Calculations on Pt$_4$Si$_3$Sr$_2$Ta (#115) with PET-OMat-S (machine-learned potential) yield a bulk elastic modulus of 118 GPa.
With HSE06, we obtain for CaPd$_2$Pt (#123) a bulk elastic modulus of 119 GPa.
Calculations on Ba$_2$GaO$_6$W (#225) with optPBE-vdW yield a bulk elastic modulus of 156 GPa.
With MEAM (force field), we obtain for Co$_3$Fe$_3$Mn (#42) a bulk elastic modulus of 194 GPa.